Computed values

## amorphous SiO$_2$ with 4.1 OH/nm², band of the N-C stretch of CH3 bonded to N (mixed with the C-C stretch of CH3 bonded to C; the lower in wavenumber of 2 such; one mode per cell) at the reacting site before the step (O)2Hf(NEtMe)2* + H2O → (O)2Hf(NEtMe)(OH)* + HNEtMe (earlier: Hf(NEtMe)4 binds at O-H and loses NEtMe as HNEtMe, then the grafted group loses NEtMe as HNEtMe to another O-H), lateral cell size 1.5 nm²
r2SCAN+rVV10 results
remark: such values missed their lab check in r2SCAN+rVV10; one small patch, and a learned potential made the glass
harmonic frequency: 1004 cm^-1

## zinc-blende InP (space group F-43m), Be on In's site next to O on P's site, charge +2, Cs symmetry, local vibrational mode: the 2nd highest of 8 found about its light atoms
r²SCAN results
harmonic vibrational frequency: 796 cm^-1
harmonic frequency calculated in the 64-atom host supercell with one k-point: 795 cm^-1
harmonic vibrational frequency with ¹⁸O substituted for ¹⁶O at the defect O atom: 783 cm^-1

## (-111) facet of monoclinic HfO$_2$ hydroxylated to 2.3 terminal and 2.3 bridging OH sites per nm², band of the bend of OH bonded to two Hf (the highest in wavenumber of 4 such; one mode per cell) at the reacting site after the step O-H* + Si(nPr)Cl3 → O-Si(nPr)Cl2* + HCl, lateral cell size 1.3 nm²
PBEsol results
remark: such values missed their lab check in r2SCAN+rVV10; the product may have lower forms
harmonic frequency: 1101 cm^-1

## β-Si$_3$N$_4$(0001) with 6.0 NH$_2$/nm² and 6.0 NH/nm², band of the symmetric N-H stretch of weakly hydrogen-bonded NH2 bonded to Si (2 modes per cell) at the reacting site after the step Ru(dmbd)(CO)3 → Ru(dmbd)(CO)2* + CO (dmbd = 2,3-dimethylbutadiene), lateral cell size 1.5 nm²
PBEsol results
remark: such values missed their lab check in r2SCAN+rVV10; the product may have lower forms
intensity-weighted harmonic frequency ΣI_iω_i/ΣI_i: 3398 cm^-1

## Ru(0001) (clean), band of the antisymmetric deformation of CH3 bonded to Ru and Si (mixed with the antisymmetric deformation of CH3 bonded to Si; the higher in wavenumber of 2 such; 2 modes per cell) at the reacting site before the step SiMe3* → SiMe2* + Me* (earlier: SiMe3(NMe2) dissociates at its bond to NMe2), lateral cell size 1.0 nm²
rev-vdW-DF2 results
remark: such values missed their lab check in r2SCAN+rVV10
intensity-weighted harmonic frequency ΣI_iω_i/ΣI_i: 1388 cm^-1

## AlN, ($\mathrm{Be_{Al}}$ + $\mathrm{Be_{Al}}$) complex, charge -1, Cs symmetry, local vibrational mode: the only one, in a phonon gap
HSE06 at r2SCAN's lattice results
remark: its lab check passed, but had no case like this
harmonic vibrational frequency: 594 cm^-1

## amorphous InGaZnO$_4$ with 6.9 OH/nm², band of the Si-O stretch of O bonded to Ga and Si (mixed with the Ga-O stretch of O bonded to Ga and Si; one mode per cell) at the reacting site after the step O-H* + SiMe3(NMe2) → O-SiMe3* + HNMe2, lateral cell size 1.2 nm²
PBEsol results
remark: such values missed their lab check in r2SCAN+rVV10; one small patch, and a learned potential made the glass; the product may have lower forms
harmonic frequency: 979 cm^-1

## Ir(111) (clean), band of the symmetric N-C stretch of CH3 bonded to N (one mode per cell) at the reacting site after the step SiMe3* → SiMe2* + Me* (earlier: SiMe3(NMe2) dissociates at its bond to NMe2), lateral cell size 1.0 nm²
rev-vdW-DF2 results
remark: such values missed their lab check in r2SCAN+rVV10; the product may have lower forms
harmonic frequency: 891 cm^-1